- heidornite (Na2Ca3B5O8(SO4)2(OH)2Cl), Va_{O} defect, 8f site, fractional coordinates 0.22, 0.03, 0.39: DD-RSH-CAM (remark: further charges may be stable) trap level E_t − E_v (0/2+) 4.58 eV, trap depth E_c − E_t (0/2+) 5.47 eV
- sinoite (Si2N2O), F_{O}-Va_{N} associate: hybrid DFT (HSE06) (remark: F_O–v_N(+4) may not be converged; F_O–v_N can rearrange into a lower defect; at or just beyond a band edge in HSE06) trap level E_t − E_v (2+/4+) -0.03 eV, trap depth E_c − E_t (2+/4+) 6.64 eV
- Cd2BeO3 (Cmc2_1, orthorhombic), Cd_{i} defect: r2SCAN with HSE06 band edges (remark: further charges may be stable) trap level E_t − E_v (+/2+) 2.03 eV, trap depth E_c − E_t (+/2+) 0.12 eV, trap level E_t − E_v (0/+) 2.12 eV, trap depth E_c − E_t (0/+) 0.03 eV
- m-HfO2, Mg_{Hf}-Y_{Hf} associate: DFT (r2SCAN) trap level E_t − E_v (-/0) 0.39 eV, trap level E_t − E_v (3-/-) 0.75 eV
- AgCd2GaS4 (Pmn2_1, orthorhombic), Cd_{Ga} defect: hybrid DFT (HSE06) trap level E_t − E_v (-/0) 0.39 eV, trap depth E_c − E_t (-/0) 1.83 eV
- Zr(PO4)F (C2/c, monoclinic), Zr_{i} defect: DD-RSH-CAM (remark: further charges may be stable) trap level E_t − E_v (3+/4+) 4.59 eV, trap depth E_c − E_t (3+/4+) 4.09 eV, trap level E_t − E_v (2+/3+) 4.94 eV, trap depth E_c − E_t (2+/3+) 3.74 eV, trap level E_t − E_v (+/2+) 6.49 eV, trap depth E_c − E_t (+/2+) 2.19 eV
- delta-GeS2 (I4_1/acd, tetragonal), As_{Ge} defect: DD-RSH-CAM trap level E_t − E_v (0/+) 2.38 eV, trap depth E_c − E_t (0/+) 1.74 eV, trap level E_t − E_v (-/0) 2.63 eV, trap depth E_c − E_t (-/0) 1.48 eV
- cubic BAs, As_{B}-H_{i} associate: hybrid DFT (HSE06) trap level E_t − E_v (0/+) 1.57 eV, trap depth E_c − E_t (0/+) 0.25 eV, trap level E_t − E_v (-/0) 1.68 eV, trap depth E_c − E_t (-/0) 0.14 eV
- Lu3AlO6 (Cmc2_1, orthorhombic), H_{i} defect: DD-RSH-CAM trap level E_t − E_v (-/+) 4.59 eV, trap depth E_c − E_t (-/+) 2.65 eV
- CaIn2O4 (Fd-3m, cubic), O_{i} defect: r2SCAN with HSE06 band edges trap level E_t − E_v (2-/-) 2.94 eV, trap depth E_c − E_t (2-/-) 0.62 eV
- MgZn2Te3 (Cc, monoclinic), H_{i} defect: hybrid DFT (HSE06) trap level E_t − E_v (-/+) 1.15 eV, trap depth E_c − E_t (-/+) 1.44 eV
- monoclinic ZrSnF6 (No. 13), Dy substituting for Sn: r2SCAN+rVV10 with HSE06 band edges (remark: 4f levels left out) trap level E_t − E_v (0/+) 3.58 eV, trap depth E_c − E_t (0/+) 1.44 eV
- tetragonal DyBi2O4I (No. 123), Fe substituting for Dy: r2SCAN with HSE06 band edges (remark: 4f levels left out) trap level E_t − E_v (-/0) 1.60 eV, trap depth E_c − E_t (-/0) 0.57 eV
- Sr3Ga4O9 (P-1, triclinic), Si_{Ga} defect, Wyckoff position 2i (0.25, 0.75, 0.44): hybrid DFT (HSE06) trap level E_t − E_v (0/+) 4.63 eV, trap depth E_c − E_t (0/+) 0.06 eV
- orthorhombic MgSiN2, Fe_{Mg} defect: hybrid DFT (HSE06) trap level E_t − E_v (0/+) 1.63 eV, trap depth E_c − E_t (0/+) 3.90 eV, trap level E_t − E_v (-/0) 4.50 eV, trap depth E_c − E_t (-/0) 1.03 eV
- Cd4ZnSe5 (R3m, rhombohedral), Li_{Zn} defect: r2SCAN+rVV10 with HSE06 band edges (remark: further charges may be stable) trap level E_t − E_v (-/0) 0.11 eV, trap depth E_c − E_t (-/0) 1.46 eV
- CdZnSe2 (R3m, rhombohedral), Va_{Zn} defect: r2SCAN+rVV10 with HSE06 band edges trap level E_t − E_v (2-/-) 0.74 eV, trap depth E_c − E_t (2-/-) 0.98 eV
- Ba2P2S6 (P2_1/c, monoclinic), As_{S} defect, on the 4e position, fractional coordinates 0.31, 0.53, 0.25: hybrid DFT (HSE06) trap level E_t − E_v (-/0) 1.93 eV, trap depth E_c − E_t (-/0) 2.37 eV
- cristobalite-type BPO4 (I-4), C on O's site: r2SCAN with HSE06 band edges trap level E_t − E_v (+/2+) 2.13 eV, trap depth E_c − E_t (+/2+) 7.38 eV, trap level E_t − E_v (0/+) 2.96 eV, trap depth E_c − E_t (0/+) 6.56 eV, trap level E_t − E_v (-/0) 5.45 eV, trap depth E_c − E_t (-/0) 4.07 eV
- wurtzite AlN, S_{N} defect: hybrid DFT (HSE06) trap level E_t − E_v (0/+) 5.29 eV, trap depth E_c − E_t (0/+) 0.30 eV
- K3P6N11 (P4_132, cubic), Va_{N} defect, Wyckoff 12d, x = 0.12, y = 0.2, z = 0.45: hybrid DFT (HSE06) (remark: further charges may be stable) trap level E_t − E_v (0/+) 3.11 eV, trap depth E_c − E_t (0/+) 2.28 eV, trap level E_t − E_v (-/0) 3.38 eV, trap depth E_c − E_t (-/0) 2.01 eV, trap level E_t − E_v (2-/-) 4.54 eV, trap depth E_c − E_t (2-/-) 0.85 eV
- HgCdS2 (Pmn2_1, orthorhombic), N_{S} defect, 2a (0, 0.42, 0.12): r2SCAN+rVV10 with HSE06 band edges trap level E_t − E_v (2+/3+) 0.12 eV, trap depth E_c − E_t (2+/3+) 1.12 eV
- Hf2RhIrAs2 (Pm, monoclinic), Si_{As} defect, Wyckoff position 1b at (0.62, 0.5, 0.38): r2SCAN with HSE06 band edges trap level E_t − E_v (-/0) 0.01 eV, trap depth E_c − E_t (-/0) 0.55 eV
- ScSiSe3 (R-3, rhombohedral), Sb_{Se} defect: r2SCAN+rVV10 with HSE06 band edges (remark: further charges may be stable) trap level E_t − E_v (+/3+) 0.34 eV, trap depth E_c − E_t (+/3+) 1.69 eV, trap level E_t − E_v (0/+) 0.80 eV, trap depth E_c − E_t (0/+) 1.23 eV, trap level E_t − E_v (-/0) 1.30 eV, trap depth E_c − E_t (-/0) 0.73 eV